Simulation summary

Crystal; Symmetry; System; Theory; Remark; Stable q (core site, E_F − E_V = E_g/2) [e]; Most stable charge state in the bulk with the Fermi level at mid-gap [e]; Fermi level above the bulk VBM at which the defect in the bulk changes between charge states 0 and -1 [eV]; Fermi level above the bulk VBM at which the defect in the bulk changes between charge states -1 and -2 [eV]
gallium arsenide (GaAs); F4̄3m, #216; Ni_Ga at the As core of the perfect 60° dislocation, Burgers vector 1/2⟨110⟩, line along ⟨110⟩, glide plane (111), core structure: glide set, with a 5/7 ring and a single period, one defect per 16.0 Å of line; HSE06 on r2SCAN geometries; not checked against measurements; -1; -1; 0.11; 1.26